Computed values

Compound	Symmetry	Case	Functional	Remark	Substitution energy [eV]
alpha-iron disilicide	-	Os_Fe center, substitution level 1/8	GGA-PBEsol	-	0.96
Nb9Mo7	Pm-3m, cubic	Zr_Nb center (next to 8 Nb), substitution level 1/18	r²SCAN	-	0.58
ordered InSe0.5S0.5	P3m1, trigonal	As_Se center (site 2 of 3), substitution level 1/9	r2SCAN+D3(BJ)	-	1.93
Y8AuGe5	I-4, tetragonal	As_Ge center (site 1 of 2), substitution level 1/10	HSE06	-	-1.30
SiO2	P21/c	Ge substituting for Si (site 3 of 4), 1 in 16	GGA-PBEsol	-	3.74
GaAlO3	Cm, monoclinic	Pb_Ga center (site 2 of 3), substitution level 1/9	r2SCAN+rVV10	-	3.73
CeCo4B4-type YRh4B4	-	N_B center, substitution level 1/16	PET-OMat-S (machine-learned potential)	-	1.53
CZTSe (Cu2ZnSnSe4)	I-42m, tetragonal	Sc_Cu center, substitution level 1/10	GAM	doubtful: it includes the strain energy of another functional's geometry	-1.15
Sb2Se2Te	R-3m	Lu substituting for Sb, 1 in 14	r2SCAN+D3(BJ)	-	-4.03
D88 pentatitanium trisilicide	-	Na_Ti center (15-fold site), substitution level 1/20	MACE-MPA-0 (machine-learned potential)	-	2.96
MgAg2SnTe4	I-4, tetragonal	Ga_Sn center, substitution level 1/5	r²SCAN	-	-0.06
Pb5Sn2Se7	P-1, triclinic	Bi_Sn center, substitution level 1/4	SCAN+rVV10	doubtful: it includes the strain energy of another functional's geometry	0.70
ordered Mg0.75Cd0.25Se	P-43m, cubic	Sb_Se center, substitution level 1/16	MACE-MPA-0 (machine-learned potential)	-	2.47
A15 V3Sn	Pm-3n	Sb substituting for Sn, 1 in 8	HSE06	doubtful: it includes the strain energy of another functional's geometry	-0.93
Nb6RuAu	Pm-3, cubic	Cu_Ru center, substitution level 1/4	r²SCAN	-	1.44
beta-molybdenum disilicide	P6222, hexagonal	Pt_Si center, substitution level 1/18	r²SCAN	-	0.91
NaCl-type indium arsenide	-	Mo_In center, substitution level 1/16	LDA	doubtful: it includes the strain energy of another functional's geometry	0.70
Sc4AgCu2Zn	R-3m, rhombohedral	Cd_Cu center, substitution level 1/8	GGA-PBEsol	-	-0.09
ZrCu4Al8	C2/m	Zn substituting for Al (12-fold site), 1 in 16	PET-OMAD-S (machine-learned potential)	-	-0.25
Rb2PdI2Br4	I4/mmm, tetragonal	Cl_Br center, substitution level 1/16	MACE-MPA-0 (machine-learned potential)	-	-0.26
La5InTe4	I4/m	Se substituting for Te, 1 in 16	r2SCAN+SOC	doubtful: it includes the strain energy of another functional's geometry	-0.65
Sr2Mg5In3	C222	Eu substituting for Sr, 1 in 6	PET-OMat-S (machine-learned potential)	-	0.01
chalcopyrite copper gallium telluride	-	Sn_Cu center, substitution level 1/8	HSE06	-	2.57
Hf4O	C2/c, monoclinic	Zr_Hf center (14-fold site), substitution level 1/24	BEEF-vdW	-	-0.03
AuAs2F12	P-1	Cl substituting for F (site 5 of 6), 1 in 24	HSE06+D3(BJ)	doubtful: it includes the strain energy of another functional's geometry	0.46
ordered Mg3Ga0.5Al0.5	P4/mmm, tetragonal	Ge_Al center, substitution level 1/4	PET-OMat-S (machine-learned potential)	-	-0.33
ZrNbCo4	F-43m, cubic	W_Zr center, substitution level 1/4	GGA-PBEsol	-	0.86
HgZn2S3	P21, monoclinic	Bi_Hg center, substitution level 1/4	GGA-PBEsol	-	1.10
Sr2NiSi3	Pmm2, orthorhombic	Fe_Ni center, substitution level 1/4	r²SCAN	-	1.12
Cd2SeTe	Pmc21	Sb substituting for Se, 1 in 8	MS-PBEl	doubtful: it includes the strain energy of another functional's geometry	2.04
TiCu2Al	Fm-3m, cubic	W_Cu center, substitution level 1/16	AM05	doubtful: it includes the strain energy of another functional's geometry	1.19
Al5BN3As3	P3m1	P substituting for N (site 1 of 3), 1 in 12	GGA-PBEsol	-	1.21